First-principles data

At the DFT-r2SCAN level, the Ti-H pair (Ti on Cu's site and interstitial H) in Cu [Fm-3m] (108-site supercell, 1.87 Å apart, sharing 3 host neighbours, H beside 3 Cu) shows a shortest H-Cu distance of 1.63 Å.